At the rev-vdW-DF2 level, the band of the twist of SiH2 bonded to I and O (one mode per cell) at the reacting site after the step O-H* + SiH2I2 → O-SiH2I* + HI on amorphous SiO2 with 4.1 OH per nm² (1.5 nm² cell) (remark: such values missed their lab check in r2SCAN+rVV10; one small patch, and a learned potential made the glass; the product may have lower forms) shows a harmonic normal-mode frequency of 712 1/cm.
According to rev-vdW-DF2, the band of the antisymmetric N-H stretch of weakly hydrogen-bonded NH2 bonded to Si (one mode per cell) at the reacting site after the step N-H* + SiMe2(NMe2)2 → N-SiMe2(NMe2)* + HNMe2 on β-Si3N4(0001) with 6.0 NH2 and 6.0 NH per nm² (1.5 nm² cell) (remark: such values missed their lab check in r2SCAN+rVV10; the product may have lower forms) has a harmonic normal-mode frequency of 3509 1/cm.
At the rev-vdW-DF2 level, the band of the rock of GeH3 bonded to Ge (mixed with the rock of GeH3 bonded to Si; 2 modes per cell) at the reacting site after the step Ge2H6(g) → GeH3* + GeH3* (at neighbouring atoms of two dimers in one row (bare Si and bare Ge)) on otherwise hydrogen-saturated 2×1 silicon (001) surface (2.4 nm² cell) (remark: the product may have lower forms) shows an intensity-weighted mean harmonic frequency of 446 1/cm.
According to rev-vdW-DF2, the band of the antisymmetric Mo-O stretch of O bonded to Hf and Mo (mixed with the bend of OH bonded to two Hf; 3 modes per cell) at the reacting site after the step O-H* + MoO2Cl2 → O-MoO2Cl* + HCl on hydroxylated monoclinic HfO2(-111), with 2.3 terminal OH and 2.3 bridging OH per nm² (1.3 nm² cell) (remark: such values missed their lab check in r2SCAN+rVV10; the product may have lower forms) has an intensity-weighted mean harmonic frequency of 808 1/cm.
At the r2SCAN+rVV10 level, the band of the bend of OH bonded to two Al (mixed with the bend of OH bonded to two Al and Hf; the higher in wavenumber of 2 such; 5 modes per cell) at the reacting site after the step O-H* + HfI4 → O-HfI3* + HI on hydroxylated α-Al₂O₃(0001) surface with 15.3 bridging OH groups per nm² (1.4 nm² cell) (remark: such values missed their lab check in r2SCAN+rVV10; the product may have lower forms) shows an intensity-weighted mean harmonic frequency of 900 1/cm and a harmonic frequency of the deuterated isotopologue (D replacing H) of 703 1/cm.
At the DFT-PBEsol level, the band of the bend of OH bonded to three Mg (the lower in wavenumber of 2 such; 2 modes per cell) at the reacting site after the step O-H* + HfCl4 → O-HfCl3* + HCl on hydroxylated MgO(111), with 13.1 bridging OH per nm² (0.9 nm² cell) (remark: such values missed their lab check in r2SCAN+rVV10; the product may have lower forms; less sure, as it couples to atoms that were held) shows an intensity-weighted mean harmonic frequency of 695 1/cm.
At the DFT-PBEsol level, the band of the scissor of CH2 bonded to C and S (one mode per cell) at the reacting site after the step EtSH → SEt* + H* (EtSH dissociates at a bond to H) on pristine Co(0001) slab (0.8 nm² cell) (remark: such values missed their lab check in r2SCAN+rVV10; the product may have lower forms) shows a harmonic normal-mode frequency of 1379 1/cm.
At the RPBE at r2SCAN's lattice level, a hydrogen interstitial neighboring vanadium on the silicon site in 4H-silicon carbide in P6₃mc, hexagonal (4H polytype, charge +1, C1 but nearly Cs symmetry, local vibrational mode: the 2nd highest of 2) (remark: may lie within the host's longitudinal optical band) shows a mode frequency (harmonic) of 1017 1/cm.
At the DFT-PBEsol level, the band of the antisymmetric C-H stretch of CH3 bonded to N (2 modes per cell) at the reacting site after the step Ge-H* + SiMe3(NMe2) → Ge-NMe2* + SiHMe3 on H-passivated Ge(100)-2×1 surface made up of H–Ge–Ge–H dimers (1.3 nm² cell) (remark: the product may have lower forms) shows an intensity-weighted mean harmonic frequency of 2994 1/cm.